Calculated properties

hydroxylated α-cristobalite SiO₂(101) with 4.9 single silanols per nm², reaction O-VO(OiPr)2* + H2O → O-VO(OH)(OiPr)* + iPrOH (co-reactant's ligand exchange; following O-H* + VO(OiPr)3 → O-VO(OiPr)2* + iPrOH; the grafted V is bonded to one O of the surface), slab model with a 1.63 nm² lateral cell
functional: r²SCAN+rVV10
remark: not checked against measurements; the reference surface relaxed to a lower form
reactant adsorption energy (negative if bound): -0.69 eV
energy of the separated products relative to the separated reactants: 0.37 eV
reaction energy from separated reactants to separated products, best site found: 0.28 eV
E(adsorbed products) − E(separated reactants), before desorption: -0.48 eV
energy required to desorb the gaseous product: 0.85 eV

H-covered Si(100)-(2×1) at 1 ML (one H per dimer atom), reaction Si-H* + Ni(acac)2 → Si-Ni(acac)* + Hacac (ligand exchange on a hydrogen-ended surface), slab model with a 1.18 nm² lateral cell
functional: rev-vdW-DF2//r²SCAN+rVV10
remark: not checked against measurements
reactant adsorption energy (negative if bound): -0.66 eV
energy of the separated products relative to the separated reactants: 0.47 eV
E(adsorbed products) − E(separated reactants), before desorption: -0.09 eV
energy required to desorb the gaseous product: 0.56 eV